Computed values

Al<sub>4</sub>C<sub>2</sub>SSe (I-4); GGA-PBEsol; enthalpy of formation: -0.49 eV atom⁻¹
tin selenide (Sn<sub>3</sub>Se<sub>4</sub>) (C2/m); GGA-PBEsol; enthalpy of formation: -0.38 eV atom⁻¹
Ti<sub>3</sub>Ir<sub>2</sub>NiAl<sub>3</sub> intermetallic (P-62m); r2SCAN+rVV10; enthalpy of formation: -0.87 eV atom⁻¹
Cd2PbHgSTe3 (Pm); GGA-PBEsol; enthalpy of formation: -0.28 eV atom⁻¹
Sn2Se (P63/mmc); optB88-vdW; enthalpy of formation: -0.15 eV atom⁻¹
barium strontium niobium oxide (BaSrNb<sub>2</sub>O<sub>6</sub>) (Fm-3m); HSE; enthalpy of formation: -2.89 eV atom⁻¹
cesium lithium zinc oxide (CsLiZnO<sub>2</sub>) (I-4m2); rSCAN; enthalpy of formation: -1.70 eV atom⁻¹
calcium aluminum arsenide (CaAlAs) (I4/mmm); PET-OMAD-S (machine-learned potential); enthalpy of formation: -0.71 eV atom⁻¹